First-principles data

B3LYP-D4/C-PCM with no outer waters predicts that [Cu(C$_{7}$H$_{6}$N$_{2}$)(H$_{2}$O)$_{5}$]²⁺ dissolved in water (octahedral, doublet, ligand bound by 1 ring N, protonated at ring N; ligand, in any protonation state: benzimidazole) has a Cu–N(ring) distance of 1.958 Å, a shortest Cu–OH2 bond length of 2.019 Å and a maximum Cu–O distance to coordinated water of 2.318 Å.